Al in Fm$\bar{3}$m, brittle cleavage along a (111) sheet of Pb solutes occupying Al lattice sites, 3.63 Pb per nm² or 1 per 4 primitive cells of the plane, neutral cell, cut between atomic planes 2.30 Å apart / RPBE on rescaled r²SCAN geometries (remark: the same calculation in r2SCAN missed its lab check) / change in relaxed cleavage energy per lead atom (energy of segregation from the crystal to the cleaved surface, negative means embrittlement): -1.93 eV / relative shift of the relaxed separation work from the pure-crystal value: -71.3 %